Calculated properties

compound  functional  remark  result
P63/mmc Ti(0001) on I41/a CaWO4(112), fit 3  r²SCAN+rVV10  -  shortest film–substrate distance 1.93 Å; interfacial dipole shift 1.01 eV
film of cubic ScB12(100) on cubic LiCl(100)  r²SCAN+rVV10  this method failed a lab check: work of separation  W_sep 0.476 J m-2